triclinic Ti10ON (P-1) was studied in AM05 (remark: doubtful: it includes the strain energy of another functional's geometry), where its energy of mixing ΔE_mix (reference states: Ti5O and Ti5N, both in space group C2/c) equals -3.071 meV/atom.